crystal	symmetry	case	method	remark	result
SiO2(101) (α-cristobalite, 4.9 single silanols/nm²)	-	band of the bend of OH bonded to Si (mixed with the Si-O stretch of OH bonded to Si; motion of the slab's own bonds; 2 modes per cell) at the reacting site before the step O-H* + SiMe2(NMe2)2 → O-SiMe2(NMe2)* + HNMe2, simulation cell of 1.6 nm²	r2SCAN+rVV10	not checked against measurements	infrared intensity (per cell, field normal to the surface) 7.5 km/mol
amorphous Ga-Zn oxide (Ga:Zn = 1:5)	-	Zn atom (bonded to 4 O; to 5 O without the defect; 2.00 Å from the defect) at an O vacancy with one H 2.3 Å away (charge -1; as H on metal; the missing O was bonded to 1 Ga and 3 Zn; the metals nearest to the vacant site are Zn at 1.3 Å, Ga at 1.5 Å, Zn at 2.0 Å, Zn at 2.4 Å and Zn at 3.5 Å)	DFT (r2SCAN)	such values missed their lab check; a learned potential made the glass; metals trap two of the electrons, and in HSE06 such forms are almost never as stable as charge +1	quadrupole coupling C_Q of ⁶⁷Zn -35.9 MHz; field-gradient asymmetry η 0.24
uncovered (110) face of tungsten	-	surface W atom (bonded to 10 W, and to 2 C of the adsorbate; 0.2 Å above the adsorbate-free surface's top heavy atom; one of 2 alike) beside intact adsorbed MgCp2, coverage 0.88 × 10¹⁴ cm⁻²	r2SCAN ΔSCF on r2SCAN+rVV10 geometries	its lab check passed, but had no case like this; partly dissociated, with a bond stretched by over 18%	core-level W 4f7/2 binding energy (from the Fermi level, calibrated to one measured line) 31.32 eV; core-level W 4f7/2 binding-energy shift (relative to the substrate's own line) -0.07 eV; initial-state part of the W 4f7/2 shift (relative to the substrate's own line) 0.08 eV; final-state (screening) part of the W 4f7/2 shift (relative to the substrate's own line) -0.15 eV
Mo	Im-3m	randomly placed Ir atoms on Mo sites, 3.0 per 100 lattice sites, atoms at rest, averaged over directions	LDA + Kubo-Greenwood on PBEsol geometries	-	residual resistivity 12.3 μΩ cm; residual resistivity per defect concentration 4.1 μΩ cm per % of sites
a-Ta2O5 with OH coverage of 4.7 nm⁻²	-	adsorbed product of the step O-H* + O-TaCl4* → (O)2TaCl3* + HCl (earlier: TaCl5 binds at O-H and loses Cl as HCl), coverage 0.79 × 10¹⁴ cm⁻²	r2SCAN on r2SCAN+rVV10 geometries	one small patch, and a learned potential made the glass; the surface is metastable, as it has a lower form; the product may have lower forms	shift of the vacuum level by the adsorbate (relative to the adsorbate-free surface) 1.60 eV
gas-phase dissociative ionization e⁻ + AsMe2Ph → AsMe2 + Ph⁺ + 2 e⁻	-	-	CCSD(T)//ωB97X-D3(BJ)	not checked against measurements	thermochemical threshold energy at 0 K 11.50 eV
ZrO2	Pca2_1	polar o-phase (b < c < a setting), uniaxial tensile stress along [010], lateral stresses relaxed	DFT (PBEsol)	not checked against measurements	engineering tensile strain at the peak stress 15 %
amorphous indium gallium oxide with an atomic In:Ga ratio of 1:1	-	In atom (bonded to 5 O; 3.39 Å from the defect) at an O vacancy holding one H (charge +1; as H on metal; the missing O was bonded to 2 In and 2 Ga; nearest metals Ga at 1.6 Å, In at 2.2 Å, In at 2.3 Å, Ga at 2.6 Å and Ga at 3.6 Å)	DFT (r2SCAN)	not checked against measurements; a learned potential made the glass; without the cell's charged background, about 0.2 eV higher per unit of positive charge; with the core hole its sign may differ	initial-state In 1s binding-energy shift (relative to its element's mean in the defect-free film) -0.33 eV; initial-state In 1s binding-energy shift (relative to the same atom without the defect) 0.01 eV